Simulation summary

According to r²SCAN, a (001)-oriented surface of Hf2Co3Si4 (P2_1/c, no. 14) (d_slab = 4.8 Å) has an electron work function of 4.64 eV.
At the LDA level, the point defect Vac_O^× (site 2 of 2) in MgCO3 (P321, no. 150) (relative to the pure elements, supercell of 45 atoms) (remark: doubtful: it includes the strain energy of another functional's geometry) shows a defect formation enthalpy ΔH_f of 5.63 eV.
According to r²SCAN, Sc3Cu4Si2 (P-62m) has a mean atomic volume of 15.4 Å³/atom.
According to HISS, ordered InSe0.75S0.25 (Imm2, no. 44) has a calculated width of the largest electronic gap close to E_F of 1.591 eV and a calculated energy separation between the highest filled and lowest empty states of 1.591 eV.
According to HSE, a film, in (10-10) orientation, of ZrNiAuAl (~11 Å thick, outermost Au replaced by Pd) has an electron work function of 3.56 eV.
According to mBEEF, a (100)-oriented surface of NbFeNiGa (I-4m2, no. 119) (d_slab = 7.7 Å) has a calculated bandgap of 0.00 eV.
At the r²SCAN level, HfSi (C2/c, no. 15) shows an a of 3.698 angstrom, a unit cell dimension b of 9.797 angstrom, a c of 3.725 angstrom, a volumetric mass density of 10.17 g/cc, a mean distance to the closest neighbouring atom of 2.557 angstrom and a mean separation ⟨d⟩ between hafnium and its 7 closest neighbors of 2.753 angstrom. Experimentally, HfSi (FeB type, Pnma) has a density of 10.27 g/cm³.
At the LDA level, the point defect Vac_Sb^× (site 2 of 2) in ordered LaP0.2Sb0.8 (I4/mmm, no. 139) (relative to the pure elements, supercell of 30 atoms) (remark: doubtful: it includes the strain energy of another functional's geometry) shows a defect formation enthalpy ΔH_f of 3.28 eV.
At the HSE level, MnCrPt6 (P4/mmm) shows a calculated bandgap of 0.00 eV.
At the r2SCAN+rVV10 level, Ba6MoWO12 (R-3, no. 148) (remark: doubtful) shows a harmonic mean of the directional hole effective masses of 3.988 m₀.
According to GGA-PBEsol, the point defect N_C (next to 3 Si and 1 Ti) in NbTi2Si2C5 (P3m1, no. 156) (1/15 substitution) has a DOS within ~0.4 eV of E_F of 0.346 states/eV per atom.
At the r2SCAN+D3(BJ)-ATM level, the point defect Br_O (3-fold site) in LuSeO3F (P2_1/m, no. 11) (1/12 substitution) shows a calculated energy separation between the highest filled and lowest empty states of 1.382 eV.
According to r2SCAN+SOC, the point defect Vac_Y^× in YRhInGa4 (P4/mmm, no. 123) (28-atom simulation cell) has a DOS within ~0.4 eV of E_F of 0.318 states/eV per atom.
According to r²SCAN, the point defect Ga_Si (8-fold site) in V3Ni4Si4 (Immm, no. 71) (1/12 substitution) has a DOS within ~0.4 eV of E_F of 0.638 states/eV per atom, a spin polarization near the Fermi level of 23.33 %, a M_tot per cell of 10.89 Bohr magnetons and a highest spin magnetic moment among all atomic sites of 1.271 Bohr magnetons.
According to HSE, a sheet of SnGeBi4Te8 (P2/m) (1 layer) (remark: doubtful: it includes the strain energy of another functional's geometry) has a heat of formation of -0.22 eV per atom.
At the rVV10 level, Cl substituting for O in AgNCO (Cmcm) (8.33% Cl) shows an a of 3.680 angstrom, a unit cell dimension b of 11.09 angstrom, a c of 6.134 angstrom, an average distance from the dopant site to its nearest neighbor of 2.650 angstrom and a relative change in volume per atom of 2.179 %.